Calculated properties

5H-CaAlSi, point defect Ti_Ca (site 3 of 3), 1/15 substitution / LDA / D(E) averaged from about 0.4 eV below to about 0.4 eV above E_F 0.356 states/eV per atom
Ag5Al in #59, neutral point defect Vac_Ag (site 2 of 3), in the aluminum-rich limit, using a cell of 24 atoms / HSE06 (remark: doubtful: it includes the strain energy of another functional's geometry) / formation energy 0.72 eV
Mg3Hg2Se5 in I-4m2 / PBEsol / harmonic mean of the directional hole effective masses 0.270 m0 / isotropic shear modulus μ (Hill approximation) 14.55 GPa / Young's modulus (Voigt–Reuss–Hill average) 39.70 GPa / elastic stiffness coefficient c11 74.04 GPa / elastic stiffness coefficient c12 30.98 GPa
TiCu8 in #139, point defect Pt_Cu (next to 10 Cu and 2 Ti), 1/24 substitution / r²SCAN-L / D(E) averaged from about 0.4 eV below to about 0.4 eV above E_F 0.620 states/eV per atom
TiPd3 in #139, (100) surface, t_film = 7.7 Å / r²SCAN / average nearest-neighbor distance ⟨d_NN⟩ 2.626 Å / slab thickness d between the centres of the outermost atoms 5.922 Å / shortest nearest-neighbor distance 2.573 Å
La4SbSe2S in #74 / PBEsol / cell volume per atom 28.2 Å3/atom
AgInSn2 in #123, (110) surface, t_film = 7.0 Å / HSE06 / D(E) averaged from about 0.2 eV below to about 0.2 eV above E_F 0.304 states/eV per atom
antifluorite dimagnesium germanide / WC / cell volume per atom 21.6 Å3/atom
PdIn6 in #123, point defect Ga_In (site 1 of 3), 1/24 substitution / PET-OMAD-S (machine-learned potential) / ΔE_sub 0.08 eV
Hf3Fe2In3 in #157, point defect Cd_In, 1/9 substitution / PBEsol / D(E) averaged from about 0.4 eV below to about 0.4 eV above E_F 0.789 states/eV per atom
Sn2Si5C6Ge in #1, neutral point defect Ge_i, 28 atoms/cell / r²SCAN / largest displacement of a host atom 0.960 Å
Ta2VSi2 in P4/mbm, (100) surface, 9.7 Å film / r²SCAN / work function Φ 4.44 eV
Ga2Al in P4/mmm, (001) surface, 6.1 Å film / GAM / surface energy 0.20 J m⁻²
Zr3FeN in #63, point defect Al_Fe, 1/6 substitution / MACE-MPA-0 (machine-learned potential) / ΔE_sub -0.11 eV
Ag2TeI4 in #87, point defect P_Te, 1/4 substitution / mBEEF / net magnetic moment of the simulation cell (spin only) 0.997 μ_B / largest on-site spin moment 0.378 μ_B
Rh2Ni3 in #166, (10-11) surface, t_film = 8.9 Å / HSE06 (remark: doubtful: it includes the strain energy of another functional's geometry) / surface energy 2.12 J m⁻²